DFT results

crystal & case & theory & remark & result \\
\hline
AlSb (F-43m) with O on 3.12% of the Sb sites (5.4×10²⁰ cm⁻³) & periodic array of neutral dopants, at the undoped r2SCAN+rVV10 lattice, site symmetry 3m, no spin-orbit coupling & LAK on r²SCAN geometries & not checked against measurements; other states lie between the host-like edges & computed dopant-induced band-gap change ΔEg between host-derived band edges 0.065 eV \\
AlAs (F-43m) with Zn replacing 1.56% of the Al atoms (3.4×10²⁰ cm⁻³) & periodic array of neutral dopants, at the undoped r2SCAN lattice, no spin-orbit coupling & TASK on r²SCAN geometries & the same calculation in HSE06 missed its lab check & computed dopant-induced band-gap change ΔEg between host-derived band edges -0.057 eV \\
2H-stacked WS2 (P63/mmc) in which zirconium substitutes for 4.17% of the tungsten atoms (impurity density 7.7×10²⁰ cm⁻³) & bulk layered crystal, periodic array of neutral dopants, at the undoped r2SCAN+rVV10 lattice, no spin-orbit coupling & r²SCAN on r²SCAN+rVV10 geometries & not checked against measurements; its carriers just fill a band of the ordered array, and might be free in a random alloy & computed dopant-induced band-gap change ΔEg between host-derived band edges -0.089 eV \\
R3m InGaZnO4 with W substituted for 4% of the Zn atoms (4.9×10²⁰ cm⁻³) & crystal with Ga and Zn in separate layers, periodic array of neutral dopants, at the undoped r2SCAN lattice, site symmetry 3m, no spin-orbit coupling & DFT (r2SCAN) & the same calculation in HSE06 missed its lab check & computed dopant-induced band-gap change ΔEg between host-derived band edges -0.011 eV \\
AlP (F-43m) with Te on 3.12% of the P sites (7.6×10²⁰ cm⁻³) & periodic array of neutral dopants, at the undoped r2SCAN lattice, no spin-orbit coupling & HSE06 on r²SCAN geometries & this method missed its lab check & computed dopant-induced band-gap change ΔEg between host-derived band edges -0.045 eV \\
InSb (F-43m) with Hg replacing 3.12% of the In atoms (4.5×10²⁰ cm⁻³) & periodic array of neutral dopants, at the undoped r2SCAN+rVV10 lattice, no spin-orbit coupling & LAK on r²SCAN geometries & the same calculation in HSE06 missed its lab check & computed dopant-induced band-gap change ΔEg between host-derived band edges -0.066 eV \\
Ge-doped Zn2SnO4 (P4122), 25% Ge_Sn, 3.1×10²¹ cm⁻³ & periodic array of neutral dopants, at the undoped r2SCAN lattice, no spin-orbit coupling & DFT (r2SCAN) & the same calculation in HSE06 missed its lab check; other states lie between the host-like edges & computed dopant-induced band-gap change ΔEg between host-derived band edges -0.054 eV \\
InP (F-43m) with N replacing 3.12% of the P atoms (6.1×10²⁰ cm⁻³) & periodic array of neutral dopants, at the undoped r2SCAN+rVV10 lattice, no spin-orbit coupling & TASK on r²SCAN geometries & the same calculation in HSE06 missed its lab check & computed dopant-induced band-gap change ΔEg between host-derived band edges -0.496 eV \\
Cl-doped α-Ga2O3 (space group R-3c), 1.04% Cl on the O sublattice, 6.5×10²⁰ cm⁻³ & periodic array of neutral dopants, at the undoped r2SCAN lattice, no spin-orbit coupling & LAK on r²SCAN geometries & the same calculation in HSE06 missed its lab check & computed dopant-induced band-gap change ΔEg between host-derived band edges 0.019 eV \\
InAlP2 (P-4m2) with Ge on 6.25% of the In sites (6.8×10²⁰ cm⁻³) & ordered alloy, periodic array of neutral dopants, at the undoped r2SCAN lattice, no spin-orbit coupling & DFT (r2SCAN) & not checked against measurements; other states lie between the host-like edges & computed dopant-induced band-gap change ΔEg between host-derived band edges -0.021 eV \\
SiGe (F-43m) with V replacing 1.56% of the Ge atoms (3.7×10²⁰ cm⁻³) & ordered alloy, periodic array of neutral dopants, at the undoped r2SCAN lattice, no spin-orbit coupling & LAK on r²SCAN geometries & the same calculation in HSE06 missed its lab check & computed dopant-induced band-gap change ΔEg between host-derived band edges 0.046 eV \\
GaAlAs2 (P-4m2) with Te on 1.56% of the As sites (3.4×10²⁰ cm⁻³) & ordered alloy, periodic array of neutral dopants, at the undoped r2SCAN lattice, no spin-orbit coupling & TASK on r²SCAN geometries & the same calculation in HSE06 missed its lab check & computed dopant-induced band-gap change ΔEg between host-derived band edges -0.006 eV \\
hafnium-doped Ga2O3 in the α (R-3c) phase (Hf on 3.12% of Ga sites, 1.3×10²¹ Hf atoms per cm³) & periodic array of neutral dopants, at the undoped r2SCAN lattice, no spin-orbit coupling & DFT (r2SCAN) & the same calculation in HSE06 missed its lab check & computed dopant-induced band-gap change ΔEg between host-derived band edges 0.109 eV \\
heavily As-doped diamond (Fd-3m, doping concentration 1.4 × 10²¹ cm⁻³, 0.781% of C lattice sites) & periodic array of neutral dopants, at the undoped r2SCAN lattice, no spin-orbit coupling & TASK on r²SCAN geometries & the same calculation in HSE06 missed its lab check & computed dopant-induced band-gap change ΔEg between host-derived band edges -0.125 eV \\
2H-MoTe2 (P63/mmc) with Se on 1% of the Te sites (2.6×10²⁰ cm⁻³) & bulk layered crystal, periodic array of neutral dopants, at the undoped r2SCAN+rVV10 lattice, no spin-orbit coupling & r²SCAN on r²SCAN+rVV10 geometries & the same calculation in HSE06 missed its lab check & computed dopant-induced band-gap change ΔEg between host-derived band edges 0.001 eV \\
BP (F-43m) with Si on 3.12% of the B sites (1.3×10²¹ cm⁻³) & periodic array of neutral dopants, at the undoped r2SCAN lattice, no spin-orbit coupling & LAK on r²SCAN geometries & the same calculation in HSE06 missed its lab check & computed dopant-induced band-gap change ΔEg between host-derived band edges -0.078 eV \\
Mg-doped InAlP2 (P-4m2, 1.4×10²¹ cm⁻³, 12.5% of In sites substituted) & ordered alloy, periodic array of neutral dopants, at the undoped r2SCAN lattice, no spin-orbit coupling & LAK on r²SCAN geometries & the same calculation in HSE06 missed its lab check & computed dopant-induced band-gap change ΔEg between host-derived band edges 0.050 eV \\
2H-stacked MoS2 (P63/mmc) in which phosphorus substitutes for 1.56% of the sulfur atoms (impurity density 5.8×10²⁰ cm⁻³) & bulk layered crystal, periodic array of neutral dopants, at the undoped r2SCAN+rVV10 lattice, no spin-orbit coupling & r²SCAN on r²SCAN+rVV10 geometries & the same calculation in HSE06 missed its lab check & computed dopant-induced band-gap change ΔEg between host-derived band edges -0.051 eV \\
InAs (F-43m) with Ga replacing 3.12% of the In atoms (5.6×10²⁰ cm⁻³) & periodic array of neutral dopants, at the undoped r2SCAN+rVV10 lattice, no spin-orbit coupling & LAK on r²SCAN geometries & the same calculation in HSE06 missed its lab check & computed dopant-induced band-gap change ΔEg between host-derived band edges -0.031 eV \\
GaN:Al (P63mc, [Al] = 2.7×10²¹ cm⁻³, 6.25% of Ga sites) & periodic array of neutral dopants, at the undoped r2SCAN lattice, no spin-orbit coupling & TASK on r²SCAN geometries & the same calculation in HSE06 missed its lab check & computed dopant-induced band-gap change ΔEg between host-derived band edges 0.111 eV \\
crystalline InAlP2 (P-4m2) with 6.8×10²⁰ cm⁻³ of Sn impurities at 6.25% Al-site occupancy & ordered alloy, periodic array of neutral dopants, at the undoped r2SCAN lattice, no spin-orbit coupling & HSE06 on r²SCAN geometries & not checked against measurements; other states lie between the host-like edges & computed dopant-induced band-gap change ΔEg between host-derived band edges -0.008 eV; computed energy gap between the highest occupied and lowest unoccupied bands of the doped cell on the k-point mesh 0.178 eV \\
heavily Y-doped GaN (P6₃mc) at a doping level of 6.1×10²⁰ cm⁻³ (1.39% of Ga replaced) & periodic array of neutral dopants, at the undoped r2SCAN lattice, no spin-orbit coupling & TASK on r²SCAN geometries & the same calculation in HSE06 missed its lab check & computed dopant-induced band-gap change ΔEg between host-derived band edges 0.049 eV \\
ZnSe (F-43m) with I replacing 3.12% of the Se atoms (6.9×10²⁰ cm⁻³) & periodic array of neutral dopants, at the undoped r2SCAN lattice, no spin-orbit coupling & TASK on r²SCAN geometries & the same calculation in HSE06 missed its lab check & computed dopant-induced band-gap change ΔEg between host-derived band edges -0.012 eV \\
N-doped HfS2 (P3̅m1), 1.04% N_S, 3.1×10²⁰ cm⁻³ & bulk layered crystal, periodic array of neutral dopants, at the undoped r2SCAN+rVV10 lattice, no spin-orbit coupling & r²SCAN on r²SCAN+rVV10 geometries & the same calculation in HSE06 missed its lab check & computed dopant-induced band-gap change ΔEg between host-derived band edges 0.016 eV \\